Calculated properties

KNiO2 (C2/c); r2SCAN; net moment 0.2 μB per atom
KAu₃S₂ (P2₁3); HSEsol; energy of formation -0.4 eV per atom